{"compound": "monoclinic ZrO2(-111) hydroxylated to 4.5 bridged OH groups/nm²", "system": "F atom (bonded to C; one of 2 alike) of intact adsorbed CHF3, adsorption density 0.75 nm⁻²", "method": "r2SCAN ΔSCF on r2SCAN+rVV10 geometries", "remark": "not checked against measurements", "chemical shift ΔE_b of the fluorine 1s binding energy relative to fluorine bonded to carbon in CHF3 vapour [eV]": -0.87, "ΔBE_initial(F 1s) vs. F bonded to C in CHF3(g) [eV]": 0.29, "screening contribution to the F 1s binding energy shift with respect to F bound to C in gaseous CHF3 [eV]": -1.16}
{"compound": "alpha-Ga2O3", "system": "substitutional Li on the Ga site", "method": "r2SCAN with HSE06 band edges", "remark": "a further charge may be stable", "minimum stable charge q_min [e]": -2}